{"compound": "h-boron nitride", "system": "Al(B)", "method": "r2SCAN", "remark": "some electrons of Al_B(-2) may be the host's own", "E(0/-2) - E_VBM [eV]": 4.59}
{"compound": "BeSiSb2(1 1 0)", "space_group": "I-42d", "system": "top layer Sb, then BeSi, from the bulk band edges", "method": "r2SCAN+rVV10", "ionization energy [eV]": 4.82}
{"compound": "NiCr2Se4", "space_group": "C2/m", "system": "(20-1) surface, ending in Se over Cr", "method": "r2SCAN", "specific surface energy [J/m2]": 0.45}
{"compound": "Sr3B2S6", "space_group": "C2/c", "system": "Sr(i)", "method": "r2SCAN with HSE06 band edges", "remark": "further charges may be stable", "zero-phonon line for hole capture in charge state +1 [eV]": 2.05, "Franck-Condon shift d_FC for capture of a hole by a center of charge +1 [eV]": 0.62, "⟨ħω⟩ (h⁺ capture, initial q = +1) [meV]": 37, "S (Huang–Rhys, lower bound) for h⁺ capture at q = +1": 16.8, "classical activation energy for non-radiative capture of a hole by the defect with charge +1 [eV]": 0.82, "luminescence band maximum for radiative capture of a hole by the defect with charge +1 [eV]": 1.43}
{"compound": "CaVO2(01-15)", "space_group": "R-3m", "system": "top layer a half-occupied layer of O, then a half-occupied layer of V, a half-occupied layer of O and Ca, from the bulk band edges", "method": "HSE06", "electron affinity [eV]": 0.79}
{"compound": "Ba3TaO6", "space_group": "C2/m", "system": "(001) surface, ending in half a plane of O over Ba", "method": "r2SCAN", "electron work function [eV]": 4.25}
{"compound": "bismuth octaborate", "space_group": "P-1", "method": "r2SCAN", "ΔH_f [eV per atom]": -2.35}
{"compound": "devitrite (Na2Ca3Si6O16)", "system": "V(Ca), site 2i at 0.47 0.62 0.62", "method": "HSE06", "E(+2/0) - E_VBM [eV]": 0.69, "E_CBM - E(+2/0) [eV]": 5.40, "E(0/-2) - E_VBM [eV]": 1.71, "E_CBM - E(0/-2) [eV]": 4.38}
{"compound": "manganese(II) orthophosphate(1 0 -4)", "space_group": "P21/c", "system": "top layer O, then O", "method": "r2SCAN+U", "atom-projected moment m of the Mn atoms closest to the surface [μ_B]": 4.14}
{"compound": "A15 V3Pd", "system": "single Pd ↔ V site swap, charge: 0", "method": "r2SCAN", "close anti-site pair energy [eV]": 0.17}
{"compound": "dicopper oxide", "space_group": "Pn-3m", "system": "N(O)", "method": "HSE06", "magnetic moment (q = +1) [μ_B]": 2, "magnetic moment (q = 0) [μ_B]": 1, "magnetic moment (q = -1) [μ_B]": 0}
{"compound": "NiAsS", "space_group": "P213", "system": "(210) surface, ending in 2 As over 2 Ni", "method": "r2SCAN", "direction-averaged surface stress (tensile positive) [N/m]": 1.0}
{"compound": "Ca3Au", "space_group": "Pnma", "system": "(100) surface, ending in Ca over Au", "method": "r2SCAN", "direction-averaged surface stress (tensile positive) [N/m]": 0.4}
{"compound": "Ga2Te5", "space_group": "I4/m", "system": "(100) surface, ending in Te over Te and Ga2Te, from the bulk band edges", "method": "HSE06", "ionization energy [eV]": 5.92}
{"compound": "α-Sr2V2O7", "space_group": "P-1", "system": "(010) surface, ending in O over 2 O, from the bulk band edges", "method": "r2SCAN", "ionization energy [eV]": 7.76}
{"compound": "Sr3P6O6N8", "space_group": "P-3", "system": "Sr vacancy migration, ion charge: 2, path: the easiest", "method": "HSE06 on a learned potential's paths", "migration barrier [eV]": 2.22}
{"compound": "orthorhombic GeS2", "space_group": "Fdd2", "system": "(100) surface, ending in half a plane of Ge over S, from the bulk band edges", "method": "r2SCAN+rVV10", "electron affinity [eV]": 4.04}
{"compound": "TaSe4(2 1 0)", "space_group": "P4/mcc", "system": "top layer Se, then Se, Se and Se", "method": "r2SCAN", "specific surface energy [J/m2]": 0.05}
{"compound": "Al4SnO7", "space_group": "Pmn21", "method": "r2SCAN", "energy above the hull (EAH) [meV per atom]": 110, "cohesive energy [eV per atom]": 6.01, "crystal density [g/cm^3]": 3.46, "ΔE_f with SOC [eV per atom]": -2.878}
{"compound": "NiAs-type vanadium monophosphide(10-10)", "system": "top layer P, then 2 V", "method": "r2SCAN", "direction-averaged surface stress (tensile positive) [N/m]": 0.4}
{"compound": "CaAs2O6", "space_group": "P-31m", "method": "r2SCAN", "ΔH_f [eV per atom]": -1.94}
{"compound": "Ca5Ga6O14", "space_group": "Cmc21", "system": "V(Ga), site 8b at 0.24 0.1 0.27, in the growth that favours it most", "method": "r2SCAN with HSE06 band edges", "defect formation energy ΔH_D,q (q = -3, E_F = E_V) [eV]": 11.62}
{"compound": "copper manganite(1 1 0)", "space_group": "I41/amd", "system": "top layer a half-occupied layer of Cu, then 2 O", "method": "r2SCAN", "specific surface energy [J/m2]": 0.56}
{"compound": "perovskite yttrium orthoscandate", "system": "Zr(Sc)", "method": "r2SCAN with HSE06 band edges", "remark": "further charges may be stable", "number of unpaired spins in charge state +1": 0.00, "number of unpaired spins in charge state -2": 1, "number of unpaired spins in charge state -3": 0.00}
{"compound": "Ca2Zr3O8", "space_group": "C2/m", "system": "Zr(i)", "method": "r2SCAN with HSE06 band edges", "remark": "further charges may be stable", "number of unpaired spins in charge state +4": 0.00, "number of unpaired spins in charge state +3": 1, "number of unpaired spins in charge state +1": 1, "number of unpaired spins in charge state 0": 0.00}
{"compound": "In2SnO5", "space_group": "Cmcm", "system": "self-localized hole", "method": "r2SCAN", "polaron self-trapping energy [eV]": 0.49, "height of the level above the top of the valence band [eV]": 1.58, "strain energy of the distorted lattice [eV]": 1.09, "barrier height for site-to-site hopping [eV]": 0.20}
{"compound": "CuPt-ordered GaAs0.5P0.5", "system": "neutral V(P), P-rich", "method": "r2SCAN", "unrelaxed formation energy E_f [eV]": 4.23, "total magnetic moment change ΔM [μ_B]": 1}
{"compound": "Ba3NiAu", "space_group": "C2/m", "method": "r2SCAN+rVV10", "layer exfoliation energy [meV/Å^2]": 37.4, "E_exfoliation [meV per atom]": 195, "layer thickness between outermost atomic planes [Å]": 3.97, "interlayer distance in the bulk crystal [Å]": 7.55, "nearest atom-pair distance across the interlayer gap [Å]": 4.25}
{"compound": "C2H8BiGeNS4", "space_group": "P21", "system": "neutral V(S), site 2a at 0.07 0.54 0.28, S-rich", "method": "r2SCAN+rVV10", "defect formation energy [eV]": 1.64}
{"compound": "CH2HgN5", "space_group": "P21/c", "method": "r2SCAN+rVV10", "minimum nitrogen–hydrogen bond distance d_min [Å]": 1.02, "d_NN(N–N) [Å]": 1.29, "minimum carbon–nitrogen bond distance d_min [Å]": 1.34, "minimum mercury–nitrogen bond distance d_min [Å]": 2.18}
{"compound": "Sr2ZnO3", "space_group": "Pnma", "system": "interstitial O", "method": "r2SCAN with HSE06 band edges", "remark": "further charges may be stable", "E(+1/0) - E_VBM [eV]": 0.65, "E_CBM - E(+1/0) [eV]": 3.64, "E(0/-2) - E_VBM [eV]": 2.76, "E_CBM - E(0/-2) [eV]": 1.54}
{"compound": "ecandrewsite (zinc metatitanate)", "system": "(0001) face, top layer Zn, then 3 O, from the bulk band edges", "method": "HSE06", "ionization energy [eV]": 7.31}